First-principles data

vdW-DF3-opt2 gives TiNbPt3Al3 [Pmm2] an average DOS within approximately ±0.2 eV of the Fermi level of 0.645 states/eV per atom. SOGGA11 predicts that Hf3Ta2Co2 [C2/m] (at 8 GPa) has an average DOS within approximately ±0.2 eV of the Fermi level of 0.768 states/eV per atom. PBEsol gives Mg4Pt3Hg [P4/mmm] an average DOS within approximately ±0.2 eV of the Fermi level of 0.290 states/eV per atom. TM gives WMoN2 [P-6m2] (on the lattice of NbMoN2) an average DOS within approximately ±0.2 eV of the Fermi level of 0.547 states/eV per atom and an average Fermi velocity of 5.949 10⁵ m/s. PBEsol gives VRu3 [P6_3/mmc] (+1.8% shear strain between [0001] and [11-20]) an average DOS within approximately ±0.2 eV of the Fermi level of 1.354 states/eV per atom, an elastic strain energy of 1.603 meV atom⁻¹ and a shear component of the stress tensor of 2.220 GPa. PBEsol predicts that PdIn5 [P4/mmm] (-0.75% uniaxial strain along [110]) has an average DOS within approximately ±0.2 eV of the Fermi level of 0.382 states/eV per atom, an elastic strain energy of 0.198 meV atom⁻¹ and a σ_uniaxial (tensile > 0) of -0.349 GPa. OFR2 predicts that UIr3B2 [P6/mmm] (+1.5% uniaxial strain along [0001], other dimensions held) has an average DOS within approximately ±0.2 eV of the Fermi level of 0.710 states/eV per atom, a spin polarization P close to the Fermi level of 64.25 % and a largest atomic spin magnetic moment of 2.012 μ_B. PBEsol+D3(BJ) gives GaBiSe2Te [P3m1] (+0.8% biaxial strain in the (0001) plane) an average DOS within approximately ±0.2 eV of the Fermi level of 0.079 states/eV per atom. PBEsol gives TaIr2 [Cmmm] (-4.5% uniaxial strain along [100], other dimensions held) an average DOS within approximately ±0.2 eV of the Fermi level of 0.487 states/eV per atom, an elastic strain energy of 52.09 meV atom⁻¹ and a σ_uniaxial (tensile > 0) of -25.42 GPa. LDA gives Sr2CdGeN [P2_1/m] (-1% biaxial strain in the (001) plane) an average DOS within approximately ±0.2 eV of the Fermi level of 0.451 states/eV per atom. revTPSS predicts that Pt7Pd [Fm-3m] (at 12 GPa) has an average DOS within approximately ±0.2 eV of the Fermi level of 1.759 states/eV per atom. r²SCAN predicts that WPd4Ag [Pmmm] has an average DOS within approximately ±0.2 eV of the Fermi level of 0.493 states/eV per atom.